r2SCAN predicts that Y₄Cu₃Au (space group Pmm2) has a bulk elastic modulus of 75 GPa.
r2SCAN+rVV10 predicts that NaLiTcBr6 (space group P-31c) has an ab-plane hole mass of 10 m_e and a hole effective mass along [001] of 6.0 m_e.
r2SCAN+rVV10 gives Cs₄EuCl₆ (space group R3̄c) an E_above_hull of 7 meV atom⁻¹, a cohesive energy of the solid of 3.69 eV atom⁻¹ and a volumetric mass density of 3.66 g/cc.
r2SCAN predicts that VMoGaC (space group P6̄m2) has a L* value of 74, an a* value of -1, a b* coordinate in CIELAB colour space of -4 and a chroma C* of 4.
r2SCAN predicts that Na₃InCr₂Se₆ (space group C2/m) has a net magnetic moment μ of 0.50 μB/atom.
r2SCAN+rVV10 predicts that Rb₂TaNiSe₄ (space group Fddd) has a Vzz at the Rb nucleus of 1.94 ×10²¹ V/m², a rubidium electric field gradient (EFG) asymmetry parameter of 0.78, an absolute value of the nuclear quadrupole coupling constant of rubidium of 6.28 MHz, a max. NQR freq. (Rb) of 3.44 MHz, a Vzz at the Ni nucleus of -16.9 ×10²¹ V/m² and a nickel electric field gradient (EFG) asymmetry parameter of 0.16.
r2SCAN + spin-orbit coupling predicts that Li3SbS3 (space group Pna21) has a spin-splitting energy ΔE (VB) of 0.00 meV and a spin splitting ΔCB of 3 meV.
r2SCAN gives Cu₂Au₃Al₂ (space group Immm) a Vzz at the Cu nucleus of 2.44 ×10²¹ V/m², a copper electric field gradient (EFG) asymmetry parameter of 0.24, an absolute value of the nuclear quadrupole coupling constant of copper of 13.0 MHz, a max. NQR freq. (Cu) of 6.55 MHz, a Vzz at the Al nucleus of -1.31 ×10²¹ V/m² and an aluminum electric field gradient (EFG) asymmetry parameter of 0.47.
r2SCAN predicts that BaMg₂O₃ (space group Immm) has a hydrostatic pressure coefficient of the energy gap of -0.7 meV/GPa, a calculated volumetric deformation potential of the energy gap of 0.08 eV, a calculated volume deformation potential of the minimum direct band gap of -3.48 eV and an incompressibility K of 116 GPa.
r2SCAN+rVV10 shifted to the HSE06 gap gives Hf₃TeBr₇ (space group Cm) a calculated absorption edge offset above Eg of 0.16 eV, a photon energy at which the direct absorption coefficient reaches 10 μm⁻¹ of 2.77 eV, an optical absorption coefficient for vertical transitions at a wavelength of 589 nm of 7.5 per μm and a η_max of an ideal 0.5 μm thick solar cell (direct transitions only) of 20.3 %.
HSE06 gives SrInF₅ (space group C2/c) a calculated direct band gap of 6.85 eV and a calculated fundamental gap including spin–orbit effects of 6.85 eV.
HSE06 predicts that Na2NpSbSe4 (space group P2/m) has a calculated direct band gap of 1.51 eV.
r2SCAN gives LaY₂MgO (space group P4/mmm) an ωp of 3.48 eV, a vF,rms of 4.03 ×10⁵ m/s, a ρ0λ product of 16.8 ×10⁻¹⁶ Ω m², a ħω_p,min of 3.46 eV, a plasma frequency along the direction where it is highest of 3.48 eV and a resistivity × MFP along the best axis of 16.6 ×10⁻¹⁶ Ω m².
r2SCAN predicts that NaAmGeO₄ (space group Pnma) has a formation energy from the elements of -2.43 eV atom⁻¹.
r2SCAN gives Ir₄Zn₅Ga (space group C2/m) a Re(ε) at 633 nm of -5.6 and an imaginary part of the dielectric function at 633 nm of 22.
r2SCAN+U gives CuSnTeO₆ (space group C2/c) a max. atomic-sphere spin moment ms of 0.76 μB and an energy of the lowest competing magnetic order relative to the lowest altermagnetic order of -0.6 meV per magnetic atom.
r2SCAN+rVV10 gives La₃IrBr₃ (space group I4₁32) (remark: metallic, and in good metals electrons carry most of the heat) a bulk-to-shear modulus ratio of 4.02, a compressional wave velocity of 2.62 km s⁻¹, a shear sound velocity of 1.13 km s⁻¹, a Debye-averaged speed of sound of 1.28 km s⁻¹, a Debye temperature θD of 120 K and a lower limit of lattice thermal conductivity of 0.27 W/(m·K).
r2SCAN predicts that YIn₂Ga (space group P4/mmm) has a Vzz at the Ga nucleus of 7.92 ×10²¹ V/m², a gallium electric field gradient (EFG) asymmetry parameter of 0.00, an absolute value of the nuclear quadrupole coupling constant of gallium of 32.8 MHz and a max. NQR freq. (Ga) of 16.4 MHz.
r2SCAN+rVV10 gives Cs₂CdSiSe₄ (space group Fddd) an E_above_hull of 27 meV atom⁻¹, a cohesive energy of the solid of 3.36 eV atom⁻¹ and a volumetric mass density of 4.34 g/cc.
r2SCAN gives RhPdCuZn (space group F4̄3m) a Rh 4d PDOS at EF (states/eV/Rh atom) of 1.90, a Pd 4d PDOS at EF (states/eV/Pd atom) of 0.58, a Cu 3d PDOS at EF (states/eV/Cu atom) of 0.47 and a Zn 3d PDOS at EF (states/eV/Zn atom) of 0.016.
r2SCAN gives RaZn₂P₂ (space group I4/mmm) a formation energy from the elements of -0.77 eV atom⁻¹.
r2SCAN+U+rVV10 predicts that LiTl₂MoCl₆ (space group R3̄m) has a Vzz at the Li nucleus of 0.029 ×10²¹ V/m², a lithium electric field gradient (EFG) asymmetry parameter of 0.00, an absolute value of the nuclear quadrupole coupling constant of lithium of 0.028 MHz and a max. NQR freq. (Li) of 0.014 MHz.
r2SCAN+U gives CoFeF4 (space group P21/c) an elastic modulus c11 of 151 GPa, an elastic modulus c12 of 102 GPa, an elastic modulus c13 of 91.2 GPa, an elastic modulus c22 of 127 GPa, an elastic modulus c23 of 96.7 GPa and an elastic modulus c33 of 175 GPa.
r2SCAN gives CoNiRh₄Ga₂ (space group P4/mmm) a Co 3d PDOS at EF (states/eV/Co atom) of 1.13, a Ni 3d PDOS at EF (states/eV/Ni atom) of 0.55, a Rh 4d PDOS at EF (states/eV/Rh atom) of 0.25, a Ga 4s PDOS at EF (states/eV/Ga atom) of 0.022 and a Ga 4p PDOS at EF (states/eV/Ga atom) of 0.094.